Computed values

compound & space group & functional & formation enthalpy [eV atom⁻¹] \\
\hline
YCuFeO$_4$ & No. 10 & r²SCAN+U & -2.23 \\
MnPd$_4$ & No. 87 & r²SCAN & -0.29 \\
HfTi$_3$O$_5$ & No. 1 & r²SCAN+U & -2.91 \\
CuInO & I4/mmm & r²SCAN & -0.53 \\